formula & space group & functional & CBM effective mass [m_0] \\
\hline
lead uranium fluoride PbUF₆ & Cmme & r2SCAN+U & 35.00 \\
thallium silver zinc fluoride Tl₂AgZnF₆ & I4/mmm & DFT (r2SCAN) & 2.40 \\